We ran ωB97M-V with measured sublimation enthalpies on the reaction RhF6(g) + 3 Zn(C2H5)2(g) → Rh(s) + 3 ZnF2(g) + 3 C2H4(g) + 3 C2H6(g) (remark: this method missed its lab check) and found that its ΔH_298K for the reaction is -11.67 eV.
When the reaction Ti(C6H6)2(g) + SiH3N(CH3)2(g) → TiSi(s) + 2 C6H6(g) + CH3NCH2(g) + 2 H2(g) is calculated with CCSD(T) with measured sublimation enthalpies and rev-vdW-DF2's formation energy of the solid, the ΔH_298K for the reaction is -0.26 eV.
We ran ωB97M(2) with measured sublimation enthalpies on the reaction Ni(CH2CHCH2)Cp(g) + 3 CH3CH2OH(g) → Ni(s) + 8/3 CH3CHCH2(g) + 3 CH3CHO(g) (remark: the same calculation in ωB97M-V missed its lab check) and found that its ΔH_298K for the reaction is 1.55 eV.
We ran ωB97M(2) with measured sublimation enthalpies on the reaction RuF5(g) + 5/6 Al(CH3)3(g) → Ru(s) + 5/6 AlF3(g) + 5/2 CH3F(g) (remark: the same calculation in ωB97M-V missed its lab check) and found that its ΔH_298K for the reaction is -7.32 eV.
When the reaction 1/2 [ScBr3]2(g) + 5/2 SiH3CH3(g) → ScSi(s) + 3/2 SiBr2(g) + 5/2 H2(g) + 5/2 CH4(g) is calculated with ωB97M-V with measured sublimation enthalpies and rev-vdW-DF2's formation energy of the solid (remark: this method missed its lab check), the ΔH_298K for the reaction is 2.59 eV.
We ran ωB97M(2) with measured sublimation enthalpies on the reaction CoCp(CO)2(g) + 5/2 HCHO(g) → Co(s) + 5/2 C2H2(g) + 9/2 CO(g) + 5/2 H2(g) (remark: the same calculation in ωB97M-V missed its lab check) and found that its ΔH_298K for the reaction is 7.63 eV.
When W(CH3)6 (g) + 3 N2H4 (g) = W (s) + 6 HCN (g) + 12 H2 (g) is calculated with CCSD(T) with measured sublimation enthalpies, the ΔH_298K for the reaction is 2.46 eV.
When the reaction TiF4(g) + 2 Si2Cl6(g) + 6 H2(g) → TiSi2(s) + 2 SiF2(g) + 12 HCl(g) is calculated with ωB97M(2) with measured sublimation enthalpies and rev-vdW-DF2's formation energy of the solid (remark: the same calculation in ωB97M-V missed its lab check), the ΔH_298K for the reaction is 9.97 eV.
When the reaction Ru(acac)2(CO)2(g) + AlCl3(g) + 7/2 H2(g) → RuAl(s) + CH3CCC(CH3)O(g) + CH3CHO(g) + CH3CCH(g) + 2 CO(g) + 3 HCl(g) + 2 H2O(g) (acac: acetylacetonate) is calculated with CCSD(T) with measured sublimation enthalpies and rev-vdW-DF2's formation energy of the solid, the ΔH_298K for the reaction is 6.36 eV.
We ran ωB97M-V with measured sublimation enthalpies and rev-vdW-DF2's formation energy of the solid on the reaction Ni(iPr-amd)2(g) + 2 Al(CH3)2Cl(g) + 1/2 H2(g) → NiAl(s) + Al(CH3)Cl2(g) + 2 CH3CH(CH3)NC(CH3)NC(CH3)CH3(g) + 3 CH4(g) (iPr-amd: N,N'-diisopropylacetamidinate) (remark: this method missed its lab check) and found that its ΔH_298K for the reaction is -2.20 eV.
When the reaction 2 MoOCl4(g) + 21/2 SiH2Cl2(g) → MoSi2(s) + MoO2Cl2(g) + 3/2 SiCl4(g) + 7 SiHCl3(g) + 7 H2(g) is calculated with CCSD(T) with measured sublimation enthalpies and rev-vdW-DF2's formation energy of the solid, the ΔH_298K for the reaction is -8.05 eV.
When the reaction Cu(acac)2(g) + chd(g) → Cu(s) + Hacac(g) + C6H6(g) + CH3C(CH2)OH(g) + CH2CO(g) (Hacac: acetylacetone (enol), acac: acetylacetonate, chd: 1,3-cyclohexadiene) is calculated with ωB97M-V with measured sublimation enthalpies (remark: this method missed its lab check), the ΔH_298K for the reaction is 0.59 eV.
When the reaction NiCp(NO)(g) + 2 SiH3CH3(g) → NiSi2(s) + CpH(g) + HCHO(g) + 3/2 H2(g) + CH3(g) + NH3(g) is calculated with CCSD(T) with measured sublimation enthalpies and rev-vdW-DF2's formation energy of the solid, the ΔH_298K for the reaction is -0.69 eV.
We ran CCSD(T) with measured sublimation enthalpies and rev-vdW-DF2's formation energy of the solid on the overall reaction 5 Mo(C6H6)2(g) + 6 SiH3Cl(g) → Mo5Si3(s) + 10 C6H6(g) + 3 SiCl2(g) + 9 H2(g) and found that its ΔH_298K for the reaction is -7.70 eV.
When the reaction Ir(hfac)(CO)2(g) + 5/2 H2(g) → Ir(s) + 2 CF3CHO(g) + 2 CO(g) + CH4(g) (hfac: hexafluoroacetylacetonate) is calculated with ωB97M-V with measured sublimation enthalpies (remark: this method missed its lab check), the ΔH_298K for the reaction is 0.21 eV.